Calculated properties

We ran optB88-vdW//r2SCAN+rVV10 on the reaction O-H* + Ru(cymene)(chd) → O-Ru(chd)(cymene·H)* (Ru(cymene)(chd) = (1,3-cyclohexadiene)(p-cymene)ruthenium) on methylated a-SiO2 representing SiOCH, with surface densities of 2.8 nm⁻² for Si-CH3 and 1.4 nm⁻² for OH (supercell area of 1.45 nm²) (remark: r2SCAN+rVV10 missed its lab check on barriers; a lower path may exist; one patch of a glass that a learned potential made; the slab may have a lower form) and found that its activation barrier from the adsorbed state is 1.59 eV and its TS energy relative to separated reactants is 0.36 eV. When the reaction H* + H* → H2(g) (recombinative desorption; both atoms leave one Ge atom) with both atoms from the first of two neighbouring top atoms that aren't dimerised (GeH-H and SnH-H) on H/Ge(001)-(2×1) (surface supercell of 2.56 nm²) is calculated with RPBE//r2SCAN+rVV10 (remark: r2SCAN+rVV10 missed its lab check on barriers), the activation energy barrier (Ea) is 1.55 eV and the backward barrier from the adsorbed products is 0.86 eV. When the etch step (*Si)2(*SiCl)SiCl + HCl(g) → (*Si)(*SiCl)SiCl2 + *SiH (HCl breaking the Si-Si back bond; biaxially strained by +2%) on Cl/Si(100)-(2×1) with Cl-Si-Si-Cl dimers (in-plane cell area of 1.23 nm²) is calculated with HSE06-D3(BJ)//r2SCAN+rVV10 (remark: r2SCAN+rVV10 missed its lab check on barriers), the activation energy from the adsorbed state is 1.56 eV, the barrier height relative to the separated reactants is 1.40 eV, the reverse barrier height is 1.33 eV and the overall energy barrier (largest rise from any state to a later one) is 1.56 eV. We ran r2SCAN+rVV10 on the etch step (*N)2SiF2 + HCl(g) → (*N)SiClF2 + *NH (HCl breaking the Si-N back bond; once the site has reacted with 1 HF) on Si3N4 (amorphous, surface NH2: 4.3 nm⁻², surface NH: 4.3 nm⁻²) (Si site, starting coordination 2 F (1.59, 1.61 Å) + 2 N (1.73, 1.75 Å), rupture of the 1.73 Å bond, lateral cell area 1.16 nm²) (remark: this method missed its lab check on barriers; its edge-sharing tetrahedra may be unusually reactive; one patch of a glass that a learned potential made; one site of one small amorphous model; the surface is metastable, as it has a lower form) and found that its activation energy from the adsorbed state is 1.27 eV, its barrier height relative to the separated reactants is 0.88 eV, its reverse barrier height is 0.25 eV and its overall energy barrier (largest rise from any state to a later one) is 1.27 eV. When the reaction PH3(g) + H* → PH2* + H2(g) (exchange with a surface group; the molecule's H atom bonds to the surface group's H atom, and the rest of the molecule stays on the surface) at a surface P atom on H-passivated GaP(001) with a 2×2 reconstruction (one hydrogen atom per dimer, 1.18 nm² surface cell) is calculated with r2SCAN+rVV10 (remark: not checked against measurements), the activation energy from the adsorbed state is 1.95 eV, the transition state energy with respect to the isolated reactants is 1.64 eV, the backward barrier from the adsorbed products is 1.29 eV and the maximum uphill energy along the full pathway through desorption, from any state to any later one is 1.95 eV. When the reaction F* + H* → HF (ligand's removal by adsorbed hydrogen; following HF → F* + H*) on bare Ru(0001) (1.01 nm² cell) is calculated with RPBE//r2SCAN+rVV10 (remark: not checked against measurements), the activation energy barrier (Ea) is 1.05 eV and the backward barrier from the adsorbed products is 0.47 eV. When the reaction Mo(NMe2)4 → C8H23MoN4* + H* (by C-H scission; Mo(NMe2)4 = tetrakis(dimethylamido)molybdenum) at a full inhibitor layer of acetic acid (bound by AcOH → C2H3O* + O* + ½ H2; 3.9 per nm²) on clean Mo(110) (supercell area of 1.54 nm²) is calculated with rev-vdW-DF2//r2SCAN+rVV10 (remark: not checked against measurements; an unconfirmed saddle; the adsorbed precursor is ionized, so this holds only at about one per cell), the activation barrier from the adsorbed state is 1.29 eV. We ran HSE06-D3(BJ)//r2SCAN+rVV10 on the reaction C6H11* + H2 → C6H12 + H* at a full inhibitor layer of 3-hexyne (bound by hexyne + H* → C6H11*; 2.7 per nm²) on OH-terminated amorphous TiO2 (4.1 OH nm⁻²) (supercell area of 1.46 nm²) (remark: r2SCAN+rVV10 missed its lab check on layers' densities and losses; one patch of a glass that a learned potential made) and found that its activation barrier from the adsorbed state is 3.21 eV, its TS energy relative to separated reactants is 3.12 eV, its reaction energy before product desorption, relative to the separated reactants is -0.86 eV, its overall energy change of reaction from isolated reactants to isolated products is -0.19 eV and its desorption energy of the gaseous by-product is 0.67 eV. When the ligand transfer O* + NbCl5 → O-NbCl4* + Cl*, which hands Cl to a top Zn atom (originally bonded to 3 O) on clean (10-10) facet of wurtzite-structure ZnO (cell area 1.34 nm²) is calculated with ωB97M-V//r2SCAN+rVV10 (remark: not checked against measurements; a higher saddle may lie on the way), the activation energy from the adsorbed state is 0.16 eV, the TS energy relative to separated reactants is -3.97 eV and the activation energy of the reverse reaction is 0.41 eV. We ran rev-vdW-DF2//r2SCAN+rVV10 on the reaction Be (adatom) + In (top layer) → Be (top layer) + In (adatom) (an adatom's exchange into the top layer) on clean (110) face of InP (surface supercell of 1.47 nm²) (remark: not checked against measurements) and found that its activation energy barrier (Ea) is 0.30 eV and its activation energy of the reverse reaction is 1.72 eV. We ran optB88-vdW//r2SCAN+rVV10 on the reaction OH* + AcOH → OAc* + H2O (AcOH = acetic acid) on Cu2O(100) with 5.6 bridging OH/nm² (model of native copper oxide) (supercell area of 1.43 nm²) (remark: r2SCAN+rVV10 missed its lab check on barriers) and found that its activation barrier from the adsorbed state is 0.51 eV and its TS energy relative to separated reactants is -0.39 eV. We ran r2SCAN+rVV10 on the reaction NH2* → NH* + H* (decomposition of an adsorbed fragment; the group's H moves to a surface N atom that is three or more bonds from its site, and its N atom bonds to a surface Ga atom that is two bonds from its site) at two bonded surface atoms (Ga-NH2 and N-H) on otherwise clean GaN(11-20) (1.14 nm² cell) (remark: this method missed its lab check on barriers) and found that its activation energy barrier (Ea) is 1.74 eV and its activation energy of the reverse reaction is 0.08 eV. We ran RPBE//r2SCAN+rVV10 on the etch step (*Si)2(*SiH)GeF + HF(g) → (*Si)2GeF2 + *SiH2 (HF breaking the Ge-Si dimer bond) on Si0.5Ge0.5(100) (2×1) reconstruction with one H on each atom of the dimers (one Ge at the site coordinated before the step to F at 1.76 Å and Si at 2.40, 2.41 and 2.45 Å, 1.22 nm² simulation cell) (remark: r2SCAN+rVV10 missed its lab check on barriers; one random arrangement of the alloy) and found that its activation energy from the adsorbed state is 1.54 eV, its TS energy relative to separated reactants is 1.37 eV and its activation energy of the reverse reaction is 1.60 eV. When the reaction CF3COOH → O2CCF3* + H* on amorphous Al2O3 with 7.2 OH per nm² (1.11 nm² cell) is calculated with ωB97M-V//r2SCAN+rVV10 (remark: r2SCAN+rVV10 missed its lab check on barriers; one patch of a glass that a learned potential made; other bonds change too; the slab has a lower form), the activation barrier from the adsorbed state is 0.09 eV and the TS energy relative to separated reactants is -1.19 eV. We ran RPBE//r2SCAN+rVV10 on the reaction O-H* + O-BCl2* → (O)2BCl* + HCl (later ligand exchange; following O-H* + BCl3 → O-BCl2* + HCl; the grafted B is bonded to one O and one OH of the surface) on amorphous InGaZnO4 with 6.9 OH per nm² (1.16 nm² cell) (remark: r2SCAN+rVV10 missed its lab check on barriers; a higher saddle may lie on the way; no saddle was found; one patch of a glass that a learned potential made) and found that its activation energy from the start of the reaction path is 0.80 eV. When the ligand transfer O* + SO2Cl2 → O-SO2Cl* + Cl*, which hands Cl to a top Hf atom (originally bonded to 6 O) on bare monoclinic HfO2(-111) (1.31 nm² cell) is calculated with r2SCAN+rVV10 (remark: not checked against measurements; the barrier may be largely the molecule's release from another site; the ligand ends on another atom), the activation energy from the adsorbed state is 0.34 eV, the TS energy relative to separated reactants is -0.65 eV, the activation energy of the reverse reaction is 1.96 eV and the overall barrier (largest rise from any state to a later one) is 0.34 eV.